Calculated properties

According to r2SCAN+rVV10, GaI3 [No. 14] has an RMS atomic displacement (Ga, a axis, 298 K) of 0.158 Å, an rms displacement of Ga along the b axis at 298 K of 0.175 Å, a √⟨u_c²⟩ of Ga at 298 K of 0.169 Å, an RMS atomic displacement (I, a axis, 298 K) of 0.184 Å, an rms displacement of I along the b axis at 298 K of 0.190 Å and a √⟨u_c²⟩ of I at 298 K of 0.184 Å.